DFT results

[GLLB-SC] B₂NP (space group P4̄m2, No. 115), +2.4% biaxial strain in the (110) plane: computed smallest valence-to-conduction band gap at the same k-point = 1.936 eV